| Formula | Case | Theory | Reacting H···H separation at the saddle point [Å] | Reacting Al-N distance at the transition state [Å] | Reacting N-H distance at the transition state [Å] | Reacting Al-H distance at the transition state [Å] |
|---|---|---|---|---|---|---|
| TiN(100) (clean surface) | reaction [C6H5N]H* + AlH3(NMe3) → [C6H5N]AlH2(NMe3)* + H2 (AlH3(NMe3) = trihydrido(trimethylamine)aluminium) at a full inhibitor layer of aniline (bound by aniline → C6H6N* + ½ H2; 4.5 per nm²), slab cell with a surface area of 1.78 nm² | r2SCAN+rVV10 | 1.03 | 1.94 | 1.31 | 1.86 |